## a-InGaZnO4 at a low density of 4.75 g/cm³, O atom (bonded to 1 In, 1 Ga and 1 Zn; 3.74 Å from the defect) at interstitial H (charge -1; as H on metal; nearest metals In at 1.8 Å, Ga at 2.8 Å, In at 3.1 Å, In at 3.1 Å and Zn at 3.2 Å)
HSE06 on r²SCAN geometries results
remark: such values missed their lab check; a learned potential made the glass; usually not the lowest form at this charge
quadrupole coupling C_Q of ¹⁷O: 5.69 MHz